First-principles data

ZnInGaO₄ (space group R3m), point defect Y_In, each chemical potential set to the energy per atom of the pure element by r2SCAN with HSE06 band edges (remark: not checked against measurements) → formation energy ΔEf with the Fermi level at the center of the bandgap -4.67 eV, favoured charge state with the Fermi energy at the middle of the band gap 0.00 e